| crystal | space group | case | functional | remark | result |
|---|---|---|---|---|---|
| decomposition of adsorbed NbI5 to adsorbed NbI4 and adsorbed I on silicon-terminated NbSi2(10-12) with 13.7 preadsorbed silicon atoms per square nanometer | - | lateral cell area: 1.53 nm² | rev-vdW-DF2 | this method missed its lab check on clean surfaces' barriers; the surface itself rearranges; the layer has a lower arrangement that the search missed; the barrier may be too high, as the path starts above the reactants' lowest state; no saddle was found on the path | energy of the proposed path's top above the adsorbed reactant 0.31 eV |
| O dangling bond (backed by one Si) with added CH3 near the interface of SiO2 on the polar faces of 4H-SiC | - | depth 3.3 Å in a-SiO2 from interface 1, on Si-face 4H-SiC (0001) | hybrid DFT (HSE06) | one site in one model; a metastable level; a lower structure may be missing; the carrier is trapped on other atoms nearby; this method missed its lab check | transition level above valence band of 4H-SiC (+2/+1) 1.19 eV; transition level above valence band of 4H-SiC (+1/0) 0.18 eV |
| HfZrO4 | Cmmm | Rh on Hf's site | DD-RSH-CAM | a further charge may be stable | highest stable charge 3 e; lowest stable charge -5 e |
| amorphous HfO2 with 6.7 OH groups/nm² | - | C atom (in a molecule with no bond to the surface; bonded to 3 H and Si; one of 6 alike) of intact adsorbed SiMe3(NHSiMe3), adsorbed at an areal density of 0.84/nm² | r2SCAN ΔSCF on r2SCAN+rVV10 geometries | not checked against measurements; one small patch, and a learned potential made the glass | core-level C 1s binding-energy shift (relative to C bonded to 3 H and Si in gaseous SiMe3(NHSiMe3)) -0.82 eV; initial-state part of the C 1s shift (relative to C bonded to 3 H and Si in gaseous SiMe3(NHSiMe3)) 0.26 eV; final-state (screening) part of the C 1s shift (relative to C bonded to 3 H and Si in gaseous SiMe3(NHSiMe3)) -1.08 eV |
| O vacancy with added S near the amorphous HfO2/amorphous InGa3Zn2O8 interface | - | distance from interface 1 into the amorphous InGa3Zn2O8: 0.7 Å | HISS | one site in one model; a metastable level in HSE06; includes a wider rearrangement of the stack; the same calculation in HSE06 missed its lab check | transition level above valence band of amorphous InGa3Zn2O8 (+5/+4) 2.37 eV |
| titanium disilicide | #63 | tantalum incorporated on the silicon sublattice, lowest-energy inequivalent site, rich limits bounded by the elemental phases or spontaneous vacancy formation, competing compounds not considered | RPBE on r2SCAN geometries | not checked against measurements | solution energy (Ti-rich, Ta from bulk Ta) 0.44 eV; solution energy (Si-rich, Ta from bulk Ta) 1.13 eV |
| β-trisilicon tetranitride | #176 | complex formed by hafnium incorporated on the silicon sublattice and phosphorus incorporated on the silicon sublattice, charge 0, spin 1/2, about C1 symmetry, nucleus: Si with 4 N at 1.73 to 1.74 Å, 4.61 Å from the atom with the most spin | DD-PBE0 on HSE06 geometries | this charge is never the stable one; the isotropic part lacks core polarization | isotropic ²⁹Si hyperfine coupling a -62.3 MHz; axial ²⁹Si hyperfine coupling b (A∥ = a + 2b) -3.92 MHz |
| gaseous Al(iPr) | - | name: isopropylaluminium | binary-encounter-Bethe (BEB) theory on G0W0 levels//ωB97X-D3(BJ) | not checked against measurements | electron energy at the peak of the ionization cross section 62 eV |
| Mg substituted at the Zr position in non-crystalline Ru50Zr50 | - | site-averaged | DFT (r2SCAN) | this method missed its lab check; a learned potential made the glass; only 1 site gave a value; sites were chosen for an easy hop of the host's atom | activation energy of the vacancy hop relative to Zr's own (barrier difference less binding) -0.14 eV |
| atomic F on the Si-terminated hexagonal MoSi2(10-11) surface | - | F coverage 1.4 atoms/nm², lowest-energy site | r2SCAN+rVV10 on rescaled rev-vdW-DF2 geometries | the same calculation in rev-vdW-DF2 missed its lab check on pure metals | adsorption energy (F taken from gaseous HF minus ½ H2, negative if exothermic) -1.34 eV |
| zirconium disilicide | #63 | cadmium diffusing interstitially, c < a < b setting | DFT (r2SCAN) | not checked against measurements | migration barrier (along [001]) 1.06 eV; migration barrier (within the (010) plane) 1.11 eV; upper bound on the migration barrier (in all three dimensions) 3.33 eV; solution energy at the highest saddle (against bulk Cd) 4.86 eV |
| amorphous SiO2 with 4.1 OH/nm² | - | band of the Si-O stretch of O bonded to Hf and Si (mixed with the Si-O stretch of OH bonded to Si; antisymmetric Hf-O stretch of O bonded to Hf and Si; the lower in wavenumber of 2 such; one mode per cell) at the reacting site after the step O-H* + O-HfBr3* → (O)2HfBr2* + HBr (earlier: HfBr4 binds at O-H and loses Br as HBr), A_cell = 1.5 nm² | rev-vdW-DF2 | not checked against measurements; one small patch, and a learned potential made the glass; the product may have lower forms | infrared intensity (per cell, field normal to the surface) 4.3 km/mol |
| one Br atom on free-standing pristine monolayer 1H-WSe2 | - | at the transition state for passing through | r2SCAN+rVV10 | bonds of the sheet break open; new bonds form within the sheet | deformation energy of the sheet 7.74 eV; net spin moment 1 μB; size of the largest atomic moment that opposes the main one (in its PAW sphere) 0.35 μB; size of the largest atomic moment (in its PAW sphere) 0.50 μB |
| alpha-gallium mononitride | - | complex formed by lithium incorporated on the gallium sublattice and silicon incorporated on the gallium sublattice, charge 0, spin 1/2, about Cs symmetry, nucleus: Li with 3 N at 1.95 to 2.02 Å, part of the defect, 2.47 Å from the atom with the most spin | hybrid DFT (HSE06) | - | principal ⁷Li hyperfine value (smallest in size) -1.05 MHz; principal ⁷Li hyperfine value (middle in size) -8.23 MHz; principal ⁷Li hyperfine value (largest in size) -8.47 MHz |
| first transition state for Zr–O bond cleavage in Zr(OH)3-OZr(OH)3 (ZrO2 cluster model) by H3PO4 in water | - | 6 further explicit waters, etchant at 1 mol/L, a path on which the metal first binds the new group; at this point: Zr-O forms | ωB97M-V/SMD//B3LYP-D4 | - | Zr-O Wiberg bond order (bond to the leaving group) 0.56; intrinsic atomic orbital charge on the central Zr 1.76 e; intrinsic atomic orbital charge on the leaving O -0.79 e; Zr-O Wiberg bond order (forming bond) 0.12 |
| clean β-Mo2N(001) | - | ordered monolayer of the thiol C4H10S (R-SH → RS* + ½ H2, R = butyl) | optB88-vdW on rev-vdW-DF2 geometries | this kind of calculation missed its lab check; r2SCAN+rVV10's magnetism here may be an artefact | packing density with the lowest energy per molecule (out of 3.69 and 5.54) 3.69 molecules/nm² |
| β-gallium sesquioxide | - | complex formed by iron incorporated on the gallium sublattice and germanium incorporated on the gallium sublattice, charge state +1, total spin 5/2, Ga sites with CN = 4 (avg. Ga–O 1.84 Å) and CN = 6 (avg. 2.00 Å), point group ≈ C1 | hybrid DFT (HSE06) | - | net spin on all the Fe atoms 4.31 electrons; net spin on all the Ga atoms 0.03 electrons; net spin on all the Ge atoms 0.00 electrons; net spin on all the O atoms 0.66 electrons |
| amorphous oxide of In and Zn in the atomic ratio 5:1 | - | O vacancy with one H 2.5 Å away (charge 0; as H on metal; the missing O was bonded to 3 In and 1 Zn; the metals nearest to the vacant site are In at 2.0 Å, In at 2.4 Å, In at 2.5 Å, In at 2.5 Å and Zn at 3.7 Å) | HSE06 on r2SCAN geometries | not checked against measurements; a learned potential made the glass; it may ionize in a larger cell; this form is never the stable one in HSE06 | standard deviation of the whole ESR pattern from In, Ga and H hyperfine splittings 370.0 mT; standard deviation of the whole ESR pattern from In, Ga and H hyperfine splittings (without the nucleus that adds most) 16.8 mT; participation ratio of the spin (as a share of a cell of about 170 atoms) 0.033 |
| reaction Mo(cyclo[CCHCHCHCH])(Cp)* → Mo(Cp)* + cyclo[CCHCHCHCH]* on Si-terminated Mo5Si3(110) | - | - | optB88-vdW//rev-vdW-DF2 | the same calculation in rev-vdW-DF2 missed its lab check | activation barrier from the adsorbed reactant 0.88 eV |
| AlSb (F-43m) with Se on 3.12% of the Sb sites (5.4×10²⁰ cm⁻³) | - | periodic array of neutral dopants, at the undoped r2SCAN+rVV10 lattice, no spin-orbit coupling | TASK on r2SCAN geometries | not checked against measurements; its carriers are neither clearly free nor bound; the conduction band edge is ill-defined | shift on doping of the lowest level into which the conduction band edge splits -0.138 eV; spectral weight of the lowest level into which the conduction band edge splits 56 %; shift on doping of the second-lowest level into which the conduction band edge splits 0.071 eV; spectral weight of the second-lowest level into which the conduction band edge splits 40 % |
| ZrO2(-111) (monoclinic, hydroxylated, bridging OH at 4.5 nm⁻²) | - | surface Zr atom (bonded to 6 O, and to I of the adsorbate; 1.5 Å below the adsorbate-free surface's top heavy atom) beside intact adsorbed SiH2I2, adsorbed at an areal density of 0.75/nm² | HSE06 ΔSCF on r2SCAN+rVV10 geometries | its lab check passed, but had no case like this; its calibration, in a metal, may not carry over; at best metastable, as a reacted form is lower; a bond of the surface opens; less sure for a transition metal in a compound | core-level Zr 3d5/2 binding energy (from the vacuum level of the adsorbate-free surface, calibrated to one measured line) 186.19 eV |
| isolated slab with 6 metal-atom layers built from bulk P21/c Hf0.5Zr0.5O2 in the (-111) orientation | - | Hf and Zr in alternate planes, bare, doped with 1 Y for Hf and 1 interstitial H per 44 Å² cell, dopants in the middle layers | LDA on r2SCAN+rVV10 geometries | not checked against measurements | solution energy (taking up bixbyite Y2O3 and H2O and giving off monoclinic HfO2) -0.230 eV per Y; magnitude of the change on doping in the vacuum-level step 0.17 eV |
| Mo(110) slab with a p(2×1) array of O adatoms in threefold-coordinated hollows (½ monolayer) | - | C atom (in C6H14N; bonded to 3 H and C; one of 4 alike) of the adsorbed product of the step SiH3(NiPr2) → SiH3* + NiPr2*, adsorbed at an areal density of 0.89/nm² | r2SCAN ΔSCF on r2SCAN+rVV10 geometries | its lab check passed, but had no case like this; the product may have lower forms | core-level C 1s binding energy (from the Fermi level, calibrated to one measured line) 284.25 eV |
| interstitial F atom at the TiN(111)/C54-TiSi2(001) coincidence interface with N termination on the TiN side | - | most favourable site, one solute atom every 1.38 nm², surface cells coinciding 7:19, rotation angle 4.2°, TiN strained -3.1%/-3.6%, a-shortest, c-longest axis setting | DFT (r2SCAN) | an idealized interface, with no sites tried inside the TiN | shortest F-Si distance from the solute 1.71 Å; shortest F-Ti distance from the solute 2.21 Å; Bader charge of the F solute -0.94 e; Voronoi volume of the F solute 13.8 Å³ |